crystal; symmetry; theory; largest acousto-optic figure of merit for longitudinal sound [10⁻¹⁵ s³/kg]; largest Brillouin figure n⁷p²/ρv [10⁻⁹ m² s/kg]; change of the mean refractive index with pressure [10⁻³ per GPa]; largest stress-optic coefficient [per TPa]
KTmS2; R-3m; r2SCAN+rVV10; 5.68; 235; 10.91; 7.37
HfZrCl8; No. 3; r2SCAN+rVV10; 98.67; 770; 68.55; 28.58
HfSnO3; No. 160; r2SCAN+rVV10; 8.16; 278; 6.61; 4.07